Computed values

We ran HSE06 on Ag2Pd5Mg in I4/mmm and found that its formation enthalpy is -0.4 eV per atom.

When Ni3Pd3Fe2 in Pmmm is calculated with MACE-MPA-0 (machine-learned potential), the formation enthalpy is -0.1 eV per atom.

We ran MACE-MPA-0 (machine-learned potential) on Nb2CuSe6 in C2/m (remark: doubtful: it includes the strain energy of another functional's geometry) and found that its formation enthalpy is -0.6 eV per atom.

When TiZr2HfS8 in C222 is calculated with MS1, the formation enthalpy is -1.4 eV per atom.

When PdNi11Hf2Ca2 in I4/mmm is calculated with r²SCAN, the formation enthalpy is -0.2 eV per atom.

When CrS in P6_3/mmc is calculated with HSE06 (remark: not the ground state), the formation enthalpy is -0.9 eV per atom. Measurements on CrS (phase not stated) find a formation enthalpy of -155.7 kJ/mol (298 K).

We ran PBEsol+D3(BJ) on CdAu2SiS3Te in Cm (remark: doubtful: it includes the strain energy of another functional's geometry) and found that its formation enthalpy is -0.2 eV per atom.

We ran PBEsol on GaCd3Zr2 in Fmmm and found that its formation enthalpy is -0.2 eV per atom.

We ran r²SCAN on NbKS3 in Amm2 (remark: doubtful: it relaxed to a cell whose proportions differ from the given one's by over 8%) and found that its formation enthalpy is -1.2 eV per atom.

When Ga4S3Se2Te in Cm is calculated with HSE06+D3(BJ) (remark: doubtful: it includes the strain energy of another functional's geometry), the formation enthalpy is -0.6 eV per atom.

We ran PBEsol on Ta2Mo4C3 in Cm and found that its formation enthalpy is -0.3 eV per atom.

We ran PBEsol on MoSr3S6 in C2/m and found that its formation enthalpy is -1.3 eV per atom.